DFT results

At the r²SCAN+rVV10 level, In2Te3 (I41md, tetragonal) shows a gap slope with pressure of -180 meV/GPa, a calculated gap slope with log volume of 2.63 eV and a hydrostatic bulk modulus of 14.6 GPa.
At the DFT-r2SCAN level, CaNb2O6 (C2/m, monoclinic) shows a gap slope with pressure of 0.8 meV/GPa, a calculated gap slope with log volume of -0.08 eV, a calculated least direct gap slope with log volume of -0.02 eV and a hydrostatic bulk modulus of 98.8 GPa.
At the r²SCAN+rVV10 level, Cs2Sc2ZrS6 (C2/m, monoclinic) shows a gap slope with pressure of -49.2 meV/GPa, a calculated gap slope with log volume of 2.16 eV, a calculated least direct gap slope with log volume of 0.46 eV and a hydrostatic bulk modulus of 43.9 GPa.
At the DFT-r2SCAN level, Ba3IrO6 (C2/m, monoclinic) shows a gap slope with pressure of -3.2 meV/GPa, a calculated gap slope with log volume of 0.32 eV, a calculated least direct gap slope with log volume of 0.05 eV, a log moment slope with log volume of 0.10 and a hydrostatic bulk modulus of 97.9 GPa.
At the r²SCAN+U+rVV10 level, W2O2Te3Se4Cl8 (Cc) shows a gap slope with pressure of -211 meV/GPa, a calculated gap slope with log volume of 4.20 eV, a calculated least direct gap slope with log volume of 4.21 eV, a log moment slope with log volume of 0.10 and a hydrostatic bulk modulus of 19.9 GPa.
At the r²SCAN+rVV10 level, InSbS4 (P2/m, monoclinic) shows a gap slope with pressure of -23.0 meV/GPa, a calculated gap slope with log volume of 0.58 eV, a calculated least direct gap slope with log volume of -0.74 eV and a hydrostatic bulk modulus of 25.1 GPa.
At the DFT-r2SCAN level, Y2CuO4 (Cmce) shows a gap slope with pressure of -15.6 meV/GPa, a calculated gap slope with log volume of 2.21 eV, a calculated least direct gap slope with log volume of -1.61 eV, a log moment slope with log volume of 0.48 and a hydrostatic bulk modulus of 142 GPa.
According to r²SCAN+rVV10, CuTe2Br (P21/c, monoclinic) has a gap slope with pressure of -63.3 meV/GPa, a calculated gap slope with log volume of 1.32 eV, a calculated least direct gap slope with log volume of 0.59 eV and a hydrostatic bulk modulus of 20.8 GPa.
According to r²SCAN+rVV10, SrSn5Se6 (C2/m, monoclinic) has a gap slope with pressure of -62.5 meV/GPa, a calculated gap slope with log volume of 3.33 eV, a calculated least direct gap slope with log volume of 3.33 eV and a hydrostatic bulk modulus of 53.3 GPa.
According to r²SCAN+U, CoPtSbO6 (P42nm, tetragonal) has a gap slope with pressure of 7.7 meV/GPa, a calculated gap slope with log volume of -1.76 eV, a calculated least direct gap slope with log volume of -1.78 eV, a log moment slope with log volume of 0.02 and a hydrostatic bulk modulus of 227 GPa.
At the DFT-r2SCAN level, K6Ti2O7 (P21/c) shows a gap slope with pressure of 128 meV/GPa, a calculated gap slope with log volume of -4.67 eV, a calculated least direct gap slope with log volume of -4.56 eV and a hydrostatic bulk modulus of 36.4 GPa.
At the r²SCAN+U level, Li2VF5 (C2/c, monoclinic) shows a gap slope with pressure of -6.5 meV/GPa, a calculated gap slope with log volume of 0.38 eV, a calculated least direct gap slope with log volume of 0.38 eV, a log moment slope with log volume of 0.04 and a hydrostatic bulk modulus of 58.0 GPa.
According to r²SCAN+U, KFeAs2O7 (P-1, triclinic) has a gap slope with pressure of 11.1 meV/GPa, a calculated gap slope with log volume of -0.47 eV, a log moment slope with log volume of -0.01 and a hydrostatic bulk modulus of 42.5 GPa.
At the DFT-r2SCAN level, BaRuIrO6 (P312, trigonal) shows a gap slope with pressure of -6.2 meV/GPa, a calculated gap slope with log volume of 0.53 eV, a calculated least direct gap slope with log volume of 0.13 eV, a log moment slope with log volume of 0.47 and a hydrostatic bulk modulus of 85.4 GPa.
According to r²SCAN+U, RbVF3 (Pm-3m) has a gap slope with pressure of 22.4 meV/GPa, a calculated gap slope with log volume of -1.68 eV, a calculated least direct gap slope with log volume of -2.23 eV, a log moment slope with log volume of 0.08 and a hydrostatic bulk modulus of 75.1 GPa.
According to DFT-r2SCAN, SrAuF6 (P-1) has a gap slope with pressure of 6.1 meV/GPa, a calculated gap slope with log volume of -0.27 eV, a calculated least direct gap slope with log volume of 0.00 eV, a log moment slope with log volume of -0.08 and a hydrostatic bulk modulus of 43.7 GPa.